- MnTlHI2 (space group P4/mmm): r2SCAN+U+rVV10 calculated minimum direct band gap 1.81 eV